{"compound": "CoB", "space_group": "Pnma", "system": "-2.25% biaxial strain in the (001) plane", "method": "DFT (PBEsol)", "largest Co–ligand distance in the first coordination shell [angstrom]": 2.117, "strain along the (001) plane normal [%]": 2.018}
{"compound": "Ba2ZrPbO6", "space_group": "I4/m, No. 87", "system": "(001) biaxial strain, ε = +1.6%", "method": "DFT (LDA)", "V/N [Å³/atom]": 15.0}